Crystal; System; Functional; Shortest F-Ru distance (adsorbate F, surface Ru) [Å]
fluorine adatom on oxygen-precovered ruthenium (0001) (7.9 × 10¹⁴ O atoms/cm²); A = 1.02 nm²; rev-vdW-DF2; 1.93